{"compound": "NiGe2", "space_group": "Cmce", "method": "DFT (r2SCAN)", "magnetic moment [Bohr magnetons per atom]": 0.00}